First-principles data

| crystal | space group | functional | remark | ΔE_f [eV atom⁻¹] | observed |
|---|---|---|---|---|---|
| CrLi2S4Ti | P2/m, no. 10 | r2SCAN | - | -1.45 | - |
| N2SrTa | R-3m, no. 166 | RPA@r2SCAN | doubtful: it includes the strain energy of another functional's geometry | -1.10 | - |
| CuLuSe2 | R-3m, no. 166 | LDA | - | -0.97 | - |
| Hf2AlSiGe | Imm2 | PET-OMat-S (machine-learned potential) | - | -0.56 | - |
| Ge5S4Te | C2/m | optB88-vdW | doubtful: it includes the strain energy of another functional's geometry | -0.32 | - |
| Au2S3SnTeZn | Cm, no. 8 | PET-MAD-S 1.6 (machine-learned potential) | - | -0.31 | - |
| B2PN | R3m | AM05 | - | -0.42 | - |
| Al3As4Ga2P | R3m, no. 160 | r2SCAN | - | -0.58 | - |
| CoCs2NiPdS4 | C2/m, no. 12 | N12 | - | -0.67 | - |
| Ge2S2Se4Sn | P3m1, no. 156 | rev-vdW-DF2 | - | -0.23 | - |
| As4Ba3Cu2Mg2 | P-3m1, no. 164 | LAK | doubtful: it includes the strain energy of another functional's geometry | -0.93 | - |
| MoTaW4 | Cmmm, no. 65 | PBEsol | - | -0.06 | - |
| chalcopyrite AgInTe2 | - | SevenNet-0 (machine-learned potential) | - | -0.31 | formation enthalpy = -0.3187 eV/atom |
| As3Ba4BiInTl3 | Cm, no. 8 | MACE-MPA-0+D3(BJ) (machine-learned potential) | - | -0.65 | - |
| RbSiH3 | P21/m | HSE06 | - | -0.15 | - |
| As2Ba2In2P2Sr | Cm, no. 8 | PET-MAD-S 1.6 (machine-learned potential) | - | -1.04 | - |
| AgAu5Sn2 | I4/mmm, no. 139 | r2SCAN | - | 0.02 | - |
| Ni2Zn3Zr | P6/mmm, no. 191 | r2SCAN+rVV10 | - | -0.36 | - |
| Ag2BiGaS4 | I-4, no. 82 | LDA | - | -0.37 | - |
| PSc4Te4 | C2/m, no. 12 | PET-MAD-S 1.6 (machine-learned potential) | - | -1.52 | - |
| CsBiSeS | Cm | r2SCAN+D4 | doubtful: it includes the strain energy of another functional's geometry | -0.92 | - |
| CuNiRuTa | Pmmm, no. 47 | r2SCAN+rVV10 | - | -0.22 | - |
| AuGaHf4N2 | P-6m2, no. 187 | OFR2 | doubtful: it includes the strain energy of another functional's geometry | -1.25 | - |
| Ag4Pt2GaGe | P-6m2 | HSE06 | doubtful: it includes the strain energy of another functional's geometry | -0.19 | - |
| AgRuScY | P4mm, no. 99 | PET-MAD-S 1.6 (machine-learned potential) | - | -0.48 | - |
| CaGeF4 | Amm2 | PBEsol | - | -2.95 | - |
| Al2NiPt | I-4m2, no. 119 | RPA@r2SCAN | - | -0.76 | - |
| CaMgO6Sn2 | Imm2, no. 44 | r2SCAN+D3(BJ) | - | -2.38 | - |
| Al4InPtY | P4/mmm, no. 123 | HSE06 | doubtful: it includes the strain energy of another functional's geometry | -0.69 | - |
| SrCaC2O6 | R-3 | BLYP | - | -2.38 | - |
| Al3NiRu2 | P4/mmm, no. 123 | SevenNet-l3i5 (machine-learned potential) | - | -0.68 | - |
| InGa5AlAs7 | R3m | PBEsol | - | -0.30 | - |